Computed values

formula  space group  system  theory  remark  result
C  C2/m  neutral H interstitial, 36-atom supercell  r²SCAN+rVV10  -  calculated ε(lowest unoccupied) − ε(highest occupied) 0.000 eV
Ge₂Sb₂Te₅  Cm  Bi at the Sb position (site 1 of 2), 1 in every 8 substituted  PBEsol  -  calculated ε(lowest unoccupied) − ε(highest occupied) 0.030 eV
Ge₃BrI₅  P3m1  In at the Ge position (site 2 of 3), 16.7% In-doped  rVV10  -  calculated ε(lowest unoccupied) − ε(highest occupied) 0.000 eV
ZrSnS4  P2/m  P substituting for S (next to 2 Sn and 1 Zr), 6.25% P  vdW-DF-C09  doubtful: the moment doesn't fit the electron count, so bands are partly filled on this k-mesh  calculated ε(lowest unoccupied) − ε(highest occupied) 0.000 eV
InGaPSb  P2221  neutral In-on-Sb antisite, 32-atom cell  PBEsol  -  calculated ε(lowest unoccupied) − ε(highest occupied) 0.000 eV
BaSrTi2O6  R3m  Ni substituting for Ti (site 1 of 2), 1 in 8  PBE0  -  calculated ε(lowest unoccupied) − ε(highest occupied) 2.347 eV
Pb2HfTiO6  P4mm  Ga substituting for Pb, 1 in 6  r²SCAN  -  calculated ε(lowest unoccupied) − ε(highest occupied) 1.251 eV
YNbO₄  P2/c  neutral vacant Nb site, 24-atom supercell  PBEsol  -  calculated ε(lowest unoccupied) − ε(highest occupied) 0.000 eV
ordered Ge₀.₅Si₀.₅O₂  C222₁  N at the O position (site 2 of 2), 6.25% N-doped  HSE06@PBE  -  calculated ε(lowest unoccupied) − ε(highest occupied) 3.004 eV; total spin moment ms of the cell 1 Bohr magnetons; highest spin moment of any atom 0.295 Bohr magnetons
InGaAlP₃  Cm  neutral vacant P site (next to 1 Al, 1 Ga and 2 In), 36-atom supercell  RPBE  -  calculated ε(lowest unoccupied) − ε(highest occupied) 0.000 eV
Ga₃As₂Sb  Cm  -  PBEsol  -  calculated ε(lowest unoccupied) − ε(highest occupied) 0.052 eV
ZrSn₃S₈  C2/m  neutral vacant S site (site 1 of 4), 24-atom supercell  HSEsol  -  calculated ε(lowest unoccupied) − ε(highest occupied) 0.084 eV; total spin moment ms of the cell 0.003 Bohr magnetons; highest spin moment of any atom 0.000 Bohr magnetons
In₃P₂Sb  P3m1  neutral native P interstitial, +2% biaxial strain in the (0001) plane (cubic {111}), 24-atom supercell  r²SCAN  -  calculated ε(lowest unoccupied) − ε(highest occupied) 0.000 eV
SnSi5Ge6  Pm  neutral Ge vacancy (site 1 of 6), 24-atom cell  PBE  -  calculated ε(lowest unoccupied) − ε(highest occupied) 0.000 eV
Sn3S4Se2  -  P substituting for S (site 2 of 4) in a sheet, 1 in 12  PBE  -  calculated ε(lowest unoccupied) − ε(highest occupied) 0.000 eV
Pb3ZrTi2O9  P4mm  Au substituting for Pb (site 3 of 3), 1 in 6  HSE06  -  calculated ε(lowest unoccupied) − ε(highest occupied) 1.833 eV; total spin moment ms of the cell 1 Bohr magnetons; highest spin moment of any atom 0.511 Bohr magnetons